r²SCAN+rVV10 gives the reaction O-Ge(OEt)3* + H2O → O-Ge(OH)(OEt)2* + EtOH (co-reactant's ligand exchange; following O-H* + Ge(OEt)4 → O-Ge(OEt)3* + EtOH; the grafted Ge is bonded to one O of the surface) on α-cristobalite SiO2(101) surface with 4.9 single silanol groups/nm² (1.63 nm² supercell) (remark: this method missed its lab check on barriers; a higher saddle may lie on the way) a reaction barrier with respect to the adsorbed initial state of 0.82 eV, an ETS relative to the separated reactants of 0.04 eV, a reverse energy barrier from the product state before desorption of 0.58 eV and an effective activation barrier E_eff (maximum height of any state above any preceding state, desorption included) of 1.13 eV.